compound & symmetry & method & result \\
\hline
YScOSe$_2$ & P4/nmm & r²SCAN & rms vibrational amplitude of yttrium along a single axis at T = 298 K 0.089 Å; rms vibrational amplitude of scandium along a single axis at T = 298 K 0.095 Å; rms vibrational amplitude of oxygen along a single axis at T = 298 K 0.090 Å; rms vibrational amplitude of selenium along a single axis at T = 298 K 0.101 Å \\
Ca$_3$Y$_2$Si$_3$O$_{12}$ & Ia$\bar{3}$d & r²SCAN & rms vibrational amplitude of calcium along a single axis at T = 298 K 0.085 Å; rms vibrational amplitude of yttrium along a single axis at T = 298 K 0.068 Å; rms vibrational amplitude of silicon along a single axis at T = 298 K 0.064 Å; rms vibrational amplitude of oxygen along a single axis at T = 298 K 0.080 Å \\
hexagonal YGaO3 & P63cm & r²SCAN & rms vibrational amplitude of yttrium along a single axis at T = 298 K 0.061 Å; rms vibrational amplitude of gallium along a single axis at T = 298 K 0.064 Å; rms vibrational amplitude of oxygen along a single axis at T = 298 K 0.071 Å \\
CASN & P2$_1$ & r²SCAN & rms vibrational amplitude of calcium along a single axis at T = 298 K 0.079 Å; rms vibrational amplitude of aluminum along a single axis at T = 298 K 0.058 Å; rms vibrational amplitude of silicon along a single axis at T = 298 K 0.054 Å; rms vibrational amplitude of nitrogen along a single axis at T = 298 K 0.068 Å \\